Computed values

compound & space group & measured & functional & remark & E$_{form}$ [eV atom⁻¹] \\
\hline
titanium cobalt germanide (TiCoGe) & P31m, no. 157 & - & DFT (PBE) & doubtful: it includes the strain energy of another functional's geometry & -0.54 \\
hafnium telluride (Hf$_{5}$Te$_{4}$) & I4/m, no. 87 & - & PET-OMAD-S (machine-learned potential) & - & -0.70 \\
vanadium(III) chloride & R-3, no. 148 & formation enthalpy = -143 kcal/mol (298 K) & SevenNet-0 (machine-learned potential) & doubtful: it includes the strain energy of another functional's geometry & -1.31 \\
Ge$_{5}$Si & P3m1, no. 156 & - & RPBE & doubtful: it includes the strain energy of another functional's geometry & 0.03 \\
CMo$_{2}$N$_{2}$Nb & P3m1, no. 156 & - & DFT (PBE) & - & -0.49 \\
tin platinum sulfide (SnPtS$_{4}$) & Imma, no. 74 & - & SCAN & doubtful: it includes the strain energy of another functional's geometry & -0.51 \\
tungsten molybdenum oxide (W$_{2}$MoO$_{9}$) & Cmmm, no. 65 & - & revPBE & doubtful: it includes the strain energy of another functional's geometry & -1.90 \\
Ta2ZrN3 & P-62m & - & DFT (PBE) & - & -1.24 \\
Sn5Si3 & P-43m & - & BLYP & - & 0.16 \\
Ti6TaNbSi8 & Cmmm & - & PW91 & doubtful: it includes the strain energy of another functional's geometry & -0.44 \\
zirconium molybdenum tungsten oxide (Zr$_{2}$MoWO$_{10}$) & Cm, no. 8 & - & DFT (r2SCAN) & - & -2.73 \\
hafnium vanadium oxide (HfVO$_{4}$) & Cmmm, no. 65 & - & revPBE & doubtful: it includes the strain energy of another functional's geometry & -2.72 \\